Within r²SCAN on HSE06 geometries, F on N's site next to a vacancy of Ga in wurtzite GaN (P63mc) (charge +2, spin 3/2, about Cs symmetry, nucleus: Ga with 4 N at 1.93 to 1.94 Å, 1.93 Å from the atom with the most spin, mean of 2 alike, the higher in isotropic coupling's size of 2 such) (remark: a state with opposed spins is lower; the ground state is unsure) is found to have a ⁶⁹Ga quadrupole coupling constant of 7.90 MHz and a N↑ − N↓ in the atom's Voronoi cell of -0.006 electrons.